Simulation summary

TaW3Cu2 in Cmmm, no. 65, uniaxial [010] strain of +3% by EAM (force field) (remark: doubtful: it relaxed to a cell whose proportions differ from the given one's by over 8%) → strain energy Es 10.89 meV atom⁻¹, uniaxial stress σ (positive in tension) 7.591 GPa
ScNiCoGe in F-43m, no. 216, under 15 GPa pressure by LAK → calculated Eg 0.00 eV
ZrLiGe in I4/mmm, no. 139 by HSE06 hybrid DFT → density of electronic states g(E) within roughly 0.2 eV on either side of the Fermi level 0.282 states/eV per atom
In2GaP2As in Cm by GW (G0W0 from r²SCAN) → calculated minimum direct band gap 1.236 eV
Ce2MnIr4As3 in P-4m2, no. 115 by GGA-PBEsol (remark: not the ground state) → calculated density 12.72 g cm⁻³, nearest-neighbor distance averaged over all atoms 2.570 Å, lattice constant a 4.105 Å, cell length c 10.29 Å, mean bond length between the Ce site and its 16 nearest neighbours 3.215 Å
Mn23C6 in Fm-3m by PBEsol+DMFT → calculated Eg 0.00 eV
Ru2RhNi2Pt5 in R-3m, no. 166 by GGA-PBEsol → density of electronic states g(E) within roughly 0.2 eV on either side of the Fermi level 1.524 states/eV per atom
MnAu6Cd in C2/m, no. 12 by MS1 → total magnetic moment per atom 0.55 μB per atom